Calculated properties

compound	symmetry	method	resistivity at 300 K [μΩ cm]
hexagonal GaPdSc	P-6m2, No. 187	GGA-PBEsol	51